HgTcO4F (C2/m, monoclinic) was studied in r2SCAN+rVV10, where its nearest-neighbour bond length d(Tc–O) equals 1.69 angstrom and its nearest-neighbour bond length d(Hg–F) equals 2.09 angstrom.